Computed values

formula; space group; case; method; result
Mg₆NiO₈; Fm3̄m; -; Boltzmann equation in r²SCAN+U; "relative contribution of phonon coherences to the lattice thermal conductivity at 300 K (BTE, r2SCAN+U) 3.62 %; ratio of κph along the most conductive direction to that along the least conductive (300 K, Boltzmann equation, r²SCAN+U) 1.00; lowest directional κL at 300 K (r2SCAN+U, phonon BTE) 20.51 W/(m·K); mean relative phonon linewidth at 300 K (BTE, r2SCAN+U) 0.71 %; κl,avg at T = 300 K from r²SCAN+U 20.5 W/(m·K)"
Ag₂HgGeTeS₃; Cm; -; DFT-r2SCAN; "λ (r2SCAN, 0.05 holes/atom) 0.194; r2SCAN logarithmically averaged phonon energy ħω_log at a doping of 0.05 holes per atom 9.0 meV; superconducting critical temperature Tc at a hole doping of 0.05 per atom (anisotropic theory, r2SCAN) 0.0 K; superconducting Tc at 0.05 holes/atom (r2SCAN) 0.0 K"
CaCu₄P₂(101̄7) surface; R3̄m; -; DFT-r2SCAN; surface energy 1.00 J m-2
Bi₂Fe₂In₂O₉; Pbam; -; r²SCAN+U; calculated band-gap energy 2.51 eV
Sc₃AlO; Pm3̄m; -; DFT-r2SCAN; "clean-limit London penetration depth 62.8 nm; clean-limit coherence length (r2SCAN, with any SOC correction) 684 nm; λep⟨(ħω)²⟩ in r²SCAN, including any correction for spin–orbit coupling 368 meV²; logarithmic average phonon frequency ω_log in r2SCAN, including any spin-orbit correction 25.2 meV"
Zn₃WN₄; Pmn2₁; -; r²SCAN+D4; cell volume per atom 12.1 Å³ per atom
Na₂AuSb; Cmcm; -; r²SCAN's bands fitted to HSE06's (with spin-orbit coupling); input bandgap (HSE06+SOC) 0.55 eV
AgCuHgGeSe₄; I4̄; temperature: 300; DFT-HSE06; "phonon thermal conductivity in the direction of highest conductivity at 300 K from HSE06 Boltzmann transport calculations 1.11 W/(m·K); direction-averaged LTC in the isotopically pure limit at 300 K (phonon BTE at the HSE06 level) 1.08 W/(m·K); proportion of heat-carrying phonon scattering due to 4-phonon interactions at 300 K (Peierls-Boltzmann equation, HSE06 hybrid functional) 25.0 %; phonon MFP at 50% of cumulative κL at 300 K from the HSE06 Boltzmann transport equation 59.7 nm; κph(300 K) along a from HSE06 Boltzmann transport calculations 1.11 W/(m·K); BTE-calculated LTC along the b axis at 300 K using HSE06 1.11 W/(m·K)"
Ag₂CdGeSeS₃; Cm; -; DD-RSH-CAM with spin-orbit coupling; calculated band-gap energy 1.84 eV
1T-SiS2; P-3m1; -; Boltzmann equation in r²SCAN+rVV10; mean relative phonon linewidth at 300 K (r2SCAN) 1.0 %
sulvanite Cu₃NbTe₄; -; -; r²SCAN+rVV10; "calculated density 6.40 g cm⁻³; formation energy with respect to competing phases -77 meV per atom; cohesive energy 3.98 eV per atom"
CsLiCrO₄; P2₁/c; -; DFT-r2SCAN; "calculated density 3.47 g cm⁻³; formation energy with respect to competing phases -15 meV per atom; cohesive energy 4.61 eV per atom"
AgCuZnSiTe4; I-4; -; strained cells' levels (r²SCAN, without spin-orbit coupling); valence-band deformation potential 2.6 eV
wurtzite-derived orthorhombic ZnSnN₂; Pna2₁; -; G₀W₀@r²SCAN; calculated minimum direct G0W0 band gap without excitonic effects 1.35 eV
KCu₂H₃P₂O₈F₂; C2/m; -; r²SCAN+U; cell volume per atom 11.0 Å³ per atom
Ti4CN3; Pm-3m; -; PBEsol with the coupling to phonons; electronic specific heat coefficient γ 10.20 mJ/(mol K²)